| Crystal | Case | Theory | Remark | Quadrupole coupling C_Q of ¹⁷O [MHz] |
|---|---|---|---|---|
| amorphous Ga-Zn oxide (Ga:Zn = 1:1) | O atom (bonded to 2 Ga and 2 Zn; to 2 Ga and 1 Zn without the defect; 3.00 Å from the defect) at an O vacancy (charge +2; the missing O was bonded to 2 Ga and 1 Zn; nearest metals Ga at 2.0 Å, Ga at 2.1 Å, Zn at 2.1 Å, Ga at 2.2 Å and Ga at 3.2 Å) | HSE06 on r2SCAN geometries | such values missed their lab check; a learned potential made the glass; includes a lasting rearrangement of the glass | 3.58 |